First-principles data

RPBE//r2SCAN+rVV10 gives the reaction SiHMe3 → SiMe3* + H* (dissociative adsorption) on bare Al(111) (1.10 nm² cell) (remark: r2SCAN+rVV10 missed its lab check on barriers) an activation barrier (from the adsorbed state) of 1.00 eV, a transition-state energy (relative to the separated reactants) of 1.18 eV, a reverse barrier of 0.32 eV and an overall barrier (largest rise from any state to a later one) of 1.18 eV.
harmonic transition-state theory on rev-vdW-DF2 predicts that the reaction Ir(MeCp)(cod)* → Ir(cyclo[CCH2CH2CHCHCH2CH2CH])(MeCp)* + H* on Ir(111) precovered with 5.6 CO per nm² (1.61 nm² cell, cod: 1,5-cyclooctadiene) (remark: this method missed its lab check on clean surfaces' barriers; any barrier to entering the layer is left out; may be too fast, as any rise to the separated fragments isn't counted) has a log10 of the reaction probability per collision from the gas (300 °C, if the layer doesn't block it) of -0.4.
LAK on r2SCAN geometries predicts that an O atom (bonded to 2 In and 1 Ga; 2.88 Å from the defect) at interstitial H (charge +1; as a hydroxyl; nearest metals In at 2.5 Å, In at 2.7 Å, In at 2.9 Å, In at 3.0 Å and In at 3.1 Å) in indium gallium oxide (amorphous, 3 In per 1 Ga) (remark: such values missed their lab check; a learned potential made the glass) has a quadrupole coupling C_Q of ¹⁷O of 5.32 MHz.
r2SCAN+rVV10 gives Se-doped wurtzite Zn₀.₆₇Mg₀.₃₃O (2.08% anion substitution) (0 GPa, one Zn₃₂Mg₁₆O₄₇Se quasirandom supercell, lowest of the unconstrained ferroelectric switching paths found, 48 formula units) (remark: not checked against measurements) a switching barrier of 61.8 meV per formula unit.
ωB97M-V/SMD//B3LYP-D4 with no outer waters gives Ce(C₆H₁₂NO₄)(H₂O)₄²⁺ (aq) (distorted dodecahedral, doublet, ligand bound by 2 alcohol OH, 1 amine N and 1 carboxyl O, protonated at coordinated alcohol O ×2; ligand, in any protonation state: bicinate) a Wiberg bond order from Ce to the ligand's carboxyl O of 0.51, a lowest Wiberg bond order from Ce to the ligand's alcohol OH of 0.29, a highest Wiberg bond order from Ce to the ligand's alcohol OH of 0.31, a Wiberg bond order from Ce to the ligand's amine N of 0.26, a lowest Wiberg bond order from Ce to water of 0.28 and a highest Wiberg bond order from Ce to water of 0.32.
RPBE//r2SCAN+rVV10 gives the reaction Co* + 2 Cl* + HBr(g) → CoClBr(g) + HCl(g) at the added Co atom (originally bonded to 4 Cl) on (101̄4) CoCl₂ with one additional CoCl₂ unit (1.49 nm² supercell) (remark: r2SCAN+rVV10 missed its lab check on which materials etch; its electronic state is in doubt) an overall reaction energy per atom removed of 0.20 eV.
DFT (r2SCAN) gives interstitial Mo (Moᵢ) diffusion in theta-Al₂O₃ (C2/m, No. 12) (path: the lowest for long-range travel along one line, charge +2) (remark: a rival form or path lies close; the supercell may bias an open shell's anisotropy; not checked against measurements) a slope of the migration barrier with tensile biaxial strain in the (001) plane of -424 meV/% and a slope of the migration barrier with tensile strain under uniaxial stress along [100] of -142 meV/%.
HISS gives O vacancy in the vicinity of the a-HfO₂/a-La₂O₃ interface (a-HfO₂ side, 5.2 Å from interface 2, site with 3 Hf nearest neighbors, Fermi level at the valence band maximum of a-La₂O₃, O₂ molecule reference) (remark: one site in one model; not converged with the cell's size; not checked against measurements) a formation energy (charge 0) of 6.62 eV.
HSE06 on r2SCAN geometries predicts that substitutional Si on the Al site at the Al-core 30° Shockley partial in AlSb (F4̄3m, No. 216) (Burgers vector 1/6⟨112⟩, line along ⟨110⟩, glide plane (111), core structure: glide set, with its core atoms paired along the line, one defect per 17.5 Å of line) (remark: the same calculation in r2SCAN missed its lab check in Si; includes the potential of a charged line, which depends on the cell) has a binding energy to the dislocation (positive if they attract, Fermi level 0.28 eV above the valence band) of 0.84 eV and a binding energy to the dislocation (positive if they attract, Fermi level 1.35 eV above the valence band) of 0.84 eV.
DFT (r2SCAN) gives dissolved Fe in TaN (P-6m2) (rich limits set by the pure elements or spontaneous vacancies, ignoring other compounds) (remark: not checked against measurements; this route is in doubt) an equilibrium activation energy of diffusion as an interstitial, from its most stable site (Ta-rich) of 8.70 eV and an equilibrium activation energy of diffusion as an interstitial, from its most stable site (N-rich) of 11.35 eV.
r2SCAN+rVV10 predicts that a freestanding HfO₂ membrane with (201) faces and 8 cation layers, derived from the antipolar orthorhombic Pbca polymorph (indexed in a 10.0 × 5.2 × 5.0 Å basis, double-sided H₂O adsorption, 3 per side per 74 Å² cell) (remark: not checked against measurements; sensitive to the arrangement of H) has a change from the bulk in the spacing between cation layers 1 and 2 (counted from the face with the higher vacuum level) of -6.3 %, a change from the bulk in the spacing between cation layers 2 and 3 (counted from the face with the higher vacuum level) of 3.4 %, a change from the bulk in the spacing between cation layers 3 and 4 (counted from the face with the higher vacuum level) of -1.1 %, a change from the bulk in the spacing between cation layers 4 and 5 (counted from the face with the higher vacuum level) of 0.8 %, a change from the bulk in the spacing between cation layers 5 and 6 (counted from the face with the higher vacuum level) of -1.0 % and a change from the bulk in the spacing between cation layers 6 and 7 (counted from the face with the higher vacuum level) of 3.2 %.
ωB97M(2) with measured sublimation enthalpies and rev-vdW-DF2's formation energy of the solid gives the reaction Ru(acac)2(CO)2(g) + 6 AlH3(N(CH3)3)(g) → RuAl6(s) + 6 N(CH3)3(g) + 2 CH3CHCH2(g) + 6 CO(g) + 10 H2(g) (acac: acetylacetonate) (remark: the same calculation in ωB97M-V missed its lab check) a reaction enthalpy at 298 K of 4.11 eV.
r2SCAN+rVV10 with HSE06 band edges gives Pd substituting for Ga (Pd_{Ga}) in ordered Ga₀.₅Al₀.₅Sb (P4̄m2, No. 115) (ordered structure, atoms exchanged with the bulk elements) (remark: a lower state may be missing; not checked against measurements) a formation energy with Fermi level in mid gap of 1.54 eV and a most stable charge with Fermi level in mid gap of -1 e.
r2SCAN+rVV10 predicts that N₂H₄ adsorption on clean P6_3mc ZnO(101̄0) (molecular adsorption, coverage 0.75 nm⁻²) has a shortest bond from adsorbate N to surface Zn of 2.13 Å, a shortest hydrogen bond (N-H···O, from the adsorbate's H to the acceptor) of 1.82 Å, a largest change in N-N bond length on adsorption of 0.043 Å and a largest change in N-H bond length on adsorption of 0.031 Å.
hybrid DFT (HSE06) predicts that O vacancy with added F near the amorphous Al₂O₃/amorphous SiO₂ interface (at a depth of 5.2 Å in amorphous Al₂O₃ from interface 1) (remark: one site in one model) has a net spin moment (charge state +1) of 0.00 μB, a length of the F atom's shortest bond, to Al (charge state +1) of 1.925 Å and an intrinsic atomic orbital (IAO) charge of the F atom (charge state +1) of -0.50 e.
rev-vdW-DF2 gives Ru(CH3C(O)CHC(CH2)O)(acac)2 adsorbed on Al/Ru-terminated RuAl(110) (acac: acetylacetonate) a shortest bond from adsorbate Ru to surface Ru of 2.58 Å, a shortest bond from adsorbate Ru to surface Al of 2.83 Å, a shortest bond from adsorbate C to surface Ru of 2.21 Å, a shortest bond from adsorbate O to surface Al of 1.92 Å, a shortest bond from adsorbate O to surface Ru of 2.05 Å and a longest C-C bond length within the adsorbate of 1.52 Å.
hybrid DFT (HSE06) predicts that Si on Ge's site next to interstitial F in diamond-cubic Ge (Fd-3m) (at the measured lattice, charge +1, C1 symmetry, local vibrational mode: the 3rd highest of 4, an asymmetric Ge-Si-Ge stretch) has a harmonic wavenumber (64-site cell, one k-point) of 412 cm-1.
r2SCAN+rVV10 gives the reaction CBr4(g) → CBr3* + Br* (dissociative adsorption; CBr3 goes to the In atom and Br to the As atom) at two bonded surface atoms (bare In and bare As) on clean (110) surface of InAs (1.57 nm² supercell) (remark: other bonds change too; the saddle may be that of another motion) a zero-point correction to the activation barrier (from an intermediate) of -0.01 eV and a zero-point correction to the transition-state energy (relative to the separated reactants) of -0.02 eV.
DFT (r2SCAN) predicts that Ru substituting for Al (Ru_{Al}) in Mo₃Al (Pm3̄n, No. 223) (Δμi ≤ 0 and vacancy E_f ≥ 0 as the only bounds on the rich limits, no limits from other compounds) (remark: not checked against measurements) has a solution energy (Mo-rich, Ru from bulk Ru) of 0.71 eV and a solution energy (Al-rich, Ru from bulk Ru) of 1.74 eV.
LAK on r2SCAN geometries predicts that a Ga atom (neighbours O at 1.90, 1.95, 1.98 and 2.03 Å; H at 1.69 Å; nearest metal Zn at 2.82 Å; 1.69 Å from the defect) at an O vacancy with one H 3.9 Å away (charge -1; as H on metal; the missing O was bonded to 1 Ga and 3 Zn; the metals nearest to the vacant site are Ga at 1.6 Å, Zn at 1.6 Å, Ga at 2.0 Å, Ga at 3.2 Å and Ga at 3.3 Å) in amorphous InGaZnO_x (In/Ga/Zn molar ratio 1/3/2) (remark: such values missed their lab check; a learned potential made the glass; it may ionize in a larger cell; metals trap two of the electrons, and in HSE06 such forms are almost never as stable as charge +1) has a quadrupole coupling C_Q of ⁷¹Ga of -20.3 MHz and a field-gradient asymmetry η of 0.77.
B2GP-PLYP-D3(BJ)//ωB97X-D3(BJ) gives gaseous Pt(CO)3(PMe3) (name: tricarbonyl(trimethylphosphine)platinum) (remark: not checked against measurements) a vertical ionization energy of 7.81 eV, an adiabatic ionization energy of 7.27 eV, an adiabatic electron affinity (the anion is in loosely held pieces) of 0.25 eV and an anion vertical detachment energy (the anion is in loosely held pieces) of 1.54 eV.
harmonic transition-state theory on RPBE//rev-vdW-DF2 predicts that the reaction HI* → H* + I* on Mo(110) precovered with 2.9 (CH3)3CN per nm² (1.75 nm² cell) (remark: the saddle is mainly another motion than the bond's breaking) has a log10 of the backward rate constant in s⁻¹ (300 °C, per site at unit coverages) of -9.4.
r2SCAN+rVV10//rev-vdW-DF2 gives the fragmentation of cyclo[CH(SiI₃)CHCHCHCH] into cyclopentadienyl and SiI₃ (all species adsorbed) on the Si-terminated (101̄1) plane of MoSi₂ in its hexagonal phase (remark: the same calculation in rev-vdW-DF2 missed its lab check) an activation barrier from the adsorbed reactant of 1.49 eV and an energy of the transition state relative to the gas-phase reactant of -0.28 eV.
PBEsol on r2SCAN geometries gives vacancy-mediated Sb diffusion in IrAl (Pm3̄m, No. 221) (on the Ir sublattice, in a pair with one Ir vacancy) (remark: the same calculation in r2SCAN missed its lab check; may not be converged with the cell's size; an upper bound) an activation energy of diffusion at a fixed vacancy concentration of 3.83 eV.
RPBE//rev-vdW-DF2 predicts that the reaction Al(iPr-amd)(C2H5)2* → Al(iPr-amd)(C2H5)* + C2H5* on Al-terminated Ni2Al3(10-11) (iPr-amd: N,N'-diisopropylacetamidinate) (remark: the reactant is unbound in this method, so this means little) has an activation barrier from the adsorbed reactant of 1.07 eV.
LDA on r2SCAN+rVV10 geometries gives a free-standing (101) slab of polar orthorhombic (Pca21) ZrO₂ with 5 cation layers (bulk polarization along c, pristine surfaces) (remark: not checked against measurements; includes the effect of the field from its faces' net charge; it may have no barrier to the lower form; only metastable) an excess energy per surface area (mean of both faces, relative to the crystal) of 1.905 J/m² and an energy relative to the bulk monoclinic (P21/c) phase of 922.1 meV per cation.
RPBE gives ZnTe (F4̄3m, No. 216) (tensile loading in the [100] direction, uniaxial stress state) (remark: past the first instability in r2SCAN) a true tensile stress (at 45% tensile strain) of 12.6 GPa.
LAK on r2SCAN geometries gives an O atom (bonded to 3 In; 2.11 Å from the defect) at interstitial H (charge +1; as a hydroxyl; nearest metals Zn at 2.4 Å, In at 2.6 Å, In at 2.7 Å, In at 2.8 Å and In at 3.4 Å) in amorphous InGaZnO_x (In/Ga/Zn molar ratio 3/1/1) (remark: such values missed their lab check; a learned potential made the glass) a quadrupole coupling C_Q of ¹⁷O of 2.92 MHz.
hybrid DFT (HSE06) gives As on B's site next to Be on B's site in cubic BAs (F-43m) (in its lowest form at each charge) (remark: not checked against measurements) a change in formation energy at a hydrostatic volume change of -1.5% (charge -1, Fermi level at the valence band top) of 313 meV, a change in formation energy at a hydrostatic volume change of +1.5% (charge -1, Fermi level at the valence band top) of -309 meV, a change in formation energy at -2% biaxial strain in the (001) plane in the most favourable orientation (charge -1, Fermi level at the valence band top) of 435 meV, a change in formation energy at +2% biaxial strain in the (001) plane in the most favourable orientation (charge -1, Fermi level at the valence band top) of -910 meV, a change in formation energy at -1% strain under uniaxial stress along [110] in the most favourable orientation (charge -1, Fermi level at the valence band top) of 36 meV and a change in formation energy at +1% strain under uniaxial stress along [110] in the most favourable orientation (charge -1, Fermi level at the valence band top) of -270 meV.
ωB97X-D3(BJ) gives the gas-phase ligand exchange Co(Me-amd)2 + Zn(C2H5)2 → Co(Me-amd)(C2H5) + Zn(Me-amd)(C2H5) (Me-amd: N,N'-dimethylacetamidinate) (remark: a ground state's spin is unsure) a reaction entropy at 298 K and 1 bar of 22.2 J/(mol K) and a zero-point contribution to the reaction enthalpy of -1.5 kJ/mol.
DFT (r2SCAN) predicts that a Zn atom (neighbours O at 1.88 and 1.95 Å; H at 1.75 Å; nearest metal Ga at 2.83 Å; 1.74 Å from the defect) at an O vacancy holding one H (charge 0; as H on metal; the missing O was bonded to 2 In, 1 Ga and 1 Zn; nearest metals Zn at 1.7 Å, Ga at 1.9 Å, In at 2.3 Å, In at 2.6 Å and In at 3.9 Å) in amorphous InGaZnO₄ with a low mass density of 5.24 g cm⁻³ (remark: not checked against measurements; a learned potential made the glass; the isotropic part lacks core polarization; this form is never the stable one in HSE06) has an isotropic ⁶⁷Zn hyperfine coupling of 109 MHz, a principal ⁶⁷Zn hyperfine value (smallest in size) of 99.0 MHz, a principal ⁶⁷Zn hyperfine value (middle in size) of 101 MHz and a principal ⁶⁷Zn hyperfine value (largest in size) of 126 MHz.
PBE0-D3(BJ)/SMD//B3LYP-D4 predicts that the aqueous oxidation of the Si-As bond of SiH2(OH)-AsH2 (a cluster model of arsenic-doped silicon) by H2O2 with NH3 (+3 explicit H2O, [preassociated etchant] = 1 M, stepwise oxidation) (remark: this method missed its lab check; the change with temperature is unreliable) has a log10 of the Eyring rate per bond in s⁻¹ (80 °C, 1 mol/L of preassociated etchant) of 4.6.